First-principles data

With DFT-r2SCAN, we obtain for Cu4RhNi [P4/mmm, no. 123] a calculated band gap of 0.00 eV.